DD-r2SCAN + one-dimensional multiphonon theory with HSE06 coupling gives Tc on Hf's site in monoclinic HfO2 (net spin 0 μB at charge -3 and 1 μB at charge -4, in a metastable form at charge -3) (remark: one charge is never the lowest (negative U); a lower electronic state was found; the repulsion is overstated; such values missed their lab check badly, and real capture can be far faster) a direct multiphonon electron capture cross-section at 300 K, charge state -3 of 2.9e-24 cm².
rev-vdW-DF2 on r2SCAN+rVV10 geometries predicts that the reaction Si-O + HF → Si-F + H-O of one molecule with one Si-O bond in fluorosilicate glass (SiOF) with 7 atomic percent fluorine (model composition Si$_{36}$F$_{8}$O$_{68}$) (at one 1.62 Å bond picked as typical, with the attacked Si bonded to 4 O, and the leaving O to 2 Si at an angle of 142° to the bond) (remark: not checked against measurements; the glass is a bond-switching model) has an E(pre-reaction complex) − E(empty glass) − E(free molecule) of -0.44 eV.
HSE predicts that interstitial hydrogen near the interface between Si$_{4}$O$_{5}$N$_{2}$ and Si(001) (0.5 Å into the Si from interface 2, bonded to 1 N at charge +1, bonded to 1 Si at charge -1) (remark: one site in one model; its depth differs with its charge; this method missed its lab check) has a U_eff = E(q+1) + E(q−1) − 2E(q) at q = 0 of -0.80 eV.
ωB97M-V//ωB97X-D3(BJ) predicts that the gas-phase dissociative ionization e⁻ + Mo(EtCp)H2 → MoH2⁺ (rearranged) + EtCp + 2 e⁻ (remark: not checked against measurements) has a 0 K thermochemical threshold energy of 10.49 eV.
r2SCAN ΔSCF gives an Al–vacancy defect pair (AlSi–VO) in low quartz (SiO$_{2}$) (charge -1, atom: Si with 3 O at 1.66 to 1.67 Å and 1 Al at 2.51 Å, 1.4 Å from the defect) (remark: such values missed their lab check; the frozen core may make Si's shifts 10 to 20% too large) a change in silicon 2p binding energy from its perfect-crystal value of -2.29 eV, a Si 2p initial-state CLS vs. defect-free bulk of -1.77 eV and a core-hole screening component of the silicon 2p XPS chemical shift vs. the defect-free crystal of -0.52 eV.
r2SCAN+rVV10 on rev-vdW-DF2 geometries predicts that an ordered monolayer of the thiol C12H10S (R-SH → RS* + H*, R = biphenyl-4-yl, H* on a surface anion) on clean α-Al$_{2}$O$_{3}$(0001) surface (5.11 molecules per nm², 2 per cell) (remark: not checked against measurements) has a reaction energy per molecule relative to the uncoated surface and gas-phase molecules (negative = favorable) of -2.00 eV.
RPBE//rev-vdW-DF2 predicts that the CH$_{3}$CH$_{2}$CH/Ru(10-11) adsorption system (remark: the same calculation in rev-vdW-DF2 missed its lab check; some starts fell apart, so it may be short-lived) has a formation energy ΔE$_{f}$ with respect to gaseous CH$_{4}$ and H$_{2}$ of 2.25 eV.
LAK on r2SCAN geometries predicts that an In atom (neighbours O at 2.12, 2.14, 2.16, 2.18, 2.26 and 2.42 Å; nearest metal In at 3.16 Å; 4.45 Å from the defect) at an O vacancy (charge +1; the missing O was bonded to 1 In, 1 Ga and 1 Zn; nearest metals In at 1.8 Å, Zn at 2.1 Å, Ga at 2.8 Å, In at 3.0 Å and Ga at 3.3 Å) in low-density a-InGaZnO$_{4}$ model with ρ = 5.24 g·cm⁻³ (remark: not checked against measurements; a learned potential made the glass; the isotropic part lacks core polarization; this form is never the stable one in HSE06) has an A$_{iso}$(¹¹⁵In) of 66.2 MHz, a weakest principal hyperfine coupling to the indium-115 nucleus of 65.1 MHz, an intermediate-magnitude principal value of the ¹¹⁵In hyperfine tensor of 65.7 MHz and a ¹¹⁵In HFCC (largest-magnitude principal component) of 67.6 MHz.
HSE06 on r2SCAN geometries predicts that an O atom (bonded to 1 In and 2 Ga at 1.81 to 2.12 Å) in In-Ga-O in the amorphous phase (In:Ga at. ratio 1:1) (defect-free, quenched sample 3) (remark: such values missed their lab check; a learned potential made the glass) has a ¹⁷O QCC (C_Q) of 5.05 MHz.
ωB97M-V//r2SCAN+rVV10 gives the reaction Pb* + 2 F* + Hhfac(g) → Pb vacancy + PbF(hfac)(g) + HF(g) at a top Pb atom (originally bonded to 7 F) on β-PbF$_{2}$ (111) facet (1.35 nm² cell) (remark: r2SCAN+rVV10 missed its lab check on which materials etch; the vacancy's form may be peculiar to r2SCAN+rVV10) an overall reaction energy, normalised to the number of atoms removed of 2.37 eV.
RPBE//rev-vdW-DF2 gives dissociation of adsorbed N$_{2}$H$_{4}$ into 2 adsorbed NH$_{2}$ on Ir(211) (remark: not checked against measurements) a surface reaction energy ΔE, each adsorbate in its own cell of -2.45 eV.
DD-PBE0 on HSE06 geometries predicts that an O–vacancy defect pair (OC–VC) in 4H-SiC (4H polytype, charge +1, spin 1/2, on the hexagonal site of C and the quasi-cubic site of C, about Cs symmetry, nucleus: Si with 4 C at 1.88 to 1.90 Å, 3.06 Å from the atom with the most spin, mean of 2 alike) has a spin density integrated over the atom's Voronoi cell of 0.016 electrons.
r2SCAN+rVV10 gives one Al atom on defect-free freestanding single-layer InSe (where it lands, in a periodic sheet of 64 atoms) (remark: the spin state depends on the k-mesh) a HOMO energy referenced to vacuum at the atom-bearing face of -4.03 eV and an E$_{LUMO}$ − E$_{vac}$ (atom side) of -3.96 eV.
LAK gives interstitial C in a stack of monoclinic HfO$_{2}$(010) sandwiched between TiN(001) electrodes (2.1 Å from the electrode's outer plane at interface 1, 9.4×10¹³ per cm²) (remark: one site in one model; the defect moves or rebonds away from this site; includes another atom's leaving its site) a defect-induced gain in Bader electrons of the electrode of -1.68 and a Bader charge of the C atom of -1.88 e.
HISS gives Cr incorporated on the Zr sublattice (CrZr) in monoclinic ZrO$_{2}$ (net spin 2 μB at charge 0 and 3 μB at charge -1) (remark: such values missed their lab check) an emission linewidth at 0 K for electron capture by the 0 charge state of 0.69 eV.
scalar-relativistic LDA gives a pair of neutral Si and La atoms in vacuum (lowest electronic state found, relative to the separate atoms) (remark: not checked against measurements) an interaction energy at a separation of 0.25 Å of 8237.5 eV, an interaction energy at a separation of 0.3 Å of 5467.6 eV, an interaction energy at a separation of 0.35 Å of 3708.9 eV, an interaction energy at a separation of 0.4 Å of 2583.5 eV, an interaction energy at a separation of 0.45 Å of 1864.0 eV and an interaction energy at a separation of 0.5 Å of 1388.4 eV.
r2SCAN + Boltzmann transport with a constant mean free path predicts that Li$_{5}$Ni$_{3}$N$_{3}$ in #189 (r2SCAN structure) (remark: not checked against measurements) has a three-axis average of the transverse orbital MR at a field-mean free path product of 100 T nm of 1.4 %, a three-axis average of the transverse orbital MR at a field-mean free path product of 1000 T nm of 71 %, a longitudinal Lorentz-force magnetoresistance Δρ/ρ$_{0}$ (three-axis mean, B × mean free path = 100 T nm) of 0.98 % and a longitudinal Lorentz-force magnetoresistance Δρ/ρ$_{0}$ (three-axis mean, B × mean free path = 1000 T nm) of 36 %.
PBE0-D3(BJ)/SMD//B3LYP-D4 predicts that the aqueous-phase reaction between H$_{3}$PO$_{4}$ and SiF$_{3}$(OH) giving SiF$_{3}$(OP(O)(OH)$_{2}$) and H$_{2}$O (undissociated molecules at 1 mol/L in pure water, no explicit solvent) (remark: checked against only a few measurements) has a reaction free energy at 25 °C of 24.0 kJ/mol.
ωB97M-V//ωB97X-D3(BJ) predicts that gaseous Ru(O2CH) (name: (formato)ruthenium) has a Ru 4d AO contribution to the ionized MO (vertical ionization) of 97 % and an RMS radius of the vertically ionized orbital of 1.1 Å.
ωB97M(2)//PBE0-D3(BJ) predicts that the gas-phase reaction Zn(iBu)Cl → ZnHCl + Me2C=CH2 (remark: not checked against measurements) has an enthalpy of reaction at 298 K of 98.8 kJ/mol.
r2SCAN+rVV10 predicts that WCl$_{5}$ on O-capped TiN(111), one full O layer on the next layer's N sites (coverage 1.08 per nm², intact) (remark: an idealized termination; at best metastable, as a reacted form is lower in r2SCAN+rVV10) has a minimum non-bonding separation of adsorbate Cl from surface Ti of 3.82 Å and a largest adsorption-induced change in W-Cl bond length of -0.006 Å.
r2SCAN+rVV10 predicts that tetragonal (P42/nmc) Hf$_{0.5}$Zr$_{0.5}$O$_{2}$ co-doped with 12.5 at.% Al and 6.25 at.% W (cation basis) (stress-free, one quasi-random Hf13Zr13Al4W2O64 cell) (remark: the tetragonal cell is distorted, and is tetragonal only on average) has an ECN(W) of 5.3, a mean interatomic distance from W to its bonded neighbors of 1.897 Å, an ECN(O) of 2.9 and a mean interatomic distance from O to its bonded neighbors of 2.057 Å.
rev-vdW-DF2 gives CH2C(O)CHCCH adsorbed on Sc/Si-terminated ScSi(010) (axes c < a < b) a q$_{Bader}$(ads) of -2.98 e, a ΔWF on adsorption, 1.16 nm² per adsorbate of 0.51 eV and a highest harmonic vibrational frequency of the adsorbate of 3114 1/cm.
HSE gives Nb on W's site beside an adatom of H in free-standing monolayer 2H-WS2 (remark: the same atoms are lower as another defect; a lower bound, as the guest's own compounds aren't counted; not checked against measurements) a formation energy E$_{f}$ (q = 0, W-rich, μ_Nb from bcc Nb, μ_H from H$_{2}$ gas) of -0.42 eV and a formation energy E$_{f}$ (q = 0, S-rich, μ_Nb from bcc Nb, μ_H from H$_{2}$ gas) of -3.16 eV.
ωB97M-V//ωB97X-D3(BJ) gives the gas-phase dissociative electron attachment e⁻ + GaH(NMe3) → GaH⁻ + NMe3 (remark: not checked against measurements) a 0 K thermochemical threshold energy of 0.52 eV.
DD-PBE0 gives V_O defect in amorphous Ga-Zn oxide, Ga/Zn = 1/2 (mean over samples, Fermi level at the conduction band minimum, against ½O2) (remark: a learned potential made the glass; not checked against measurements) a site-minimum formation energy, charge +2 of 4.15 eV and a site-minimum formation energy, charge 0 of 2.93 eV.
ωB97X-D3(BJ) predicts that gaseous AlCl(OiPr)⁺ (singlet, rearranged, cation of: chloro(isopropoxo)aluminium) has an energy of zero-point vibrations of 2.730 eV.
r²SCAN predicts that Zn substituting for In close to the interface between amorphous Al$_{2}$O$_{3}$ and bixbyite In$_{2}$O$_{3}$(001) (3.9 Å into the bixbyite In2O3 from interface 1) (remark: one site in one model; shallow levels aren't counted) has a most stable charge state for E$_{F}$ at the bixbyite In$_{2}$O$_{3}$ VBM of 1 e and an equilibrium charge state (E$_{F}$ at the CBM of bixbyite-type In$_{2}$O$_{3}$) of -1 e.
detailed balance with unit sticking on r2SCAN+rVV10//rev-vdW-DF2 predicts that WH2Cp2 adsorbed on W(110) (remark: the same calculation in rev-vdW-DF2 missed its lab check on binding energies; some starts fell apart, so it may be short-lived) has a log10 k$_{des}$(200 °C) in s⁻¹ of -41.6, a log10 k$_{des}$(300 °C) in s⁻¹ of -31.2 and a log10 k$_{des}$(400 °C) in s⁻¹ of -24.0.
rev-vdW-DF2 gives CH$_{2}$(ads) on (Co,Si)-terminated CoSi(100) (Si precoverage = 15.4 atoms/nm²) (1.17 nm² cell) a q$_{Bader}$(ads) of -1.27 e, a ΔWF on adsorption of -0.14 eV and a highest harmonic vibrational frequency of the adsorbate of 3022 1/cm.
LAK + defect scattering theory predicts that off-center N on the Ni site in Ni$_{2}$Al$_{3}$ in #164 (remark: not checked against measurements) has a Tr(Δρ$_{0}$)/(3c) (c → 0) of 28.1 μΩ cm per at.%.
HSE06 on r2SCAN geometries gives a Ga atom (bonded to 4 O; 3.37 Å from the defect) at interstitial H (charge -1; as a hydroxyl; nearest metals Ga at 2.4 Å, Zn at 2.7 Å, Ga at 2.9 Å, In at 3.1 Å and In at 3.2 Å) in a-In–Ga–Zn–O with cation ratio In:Ga:Zn = 1:3:2 (remark: such values missed their lab check; a learned potential made the glass; metals trap two of the electrons, and in HSE06 such forms are almost never as stable as charge +1; includes a lasting rearrangement of the glass) a gallium-71 quadrupolar coupling C_Q of 12.4 MHz.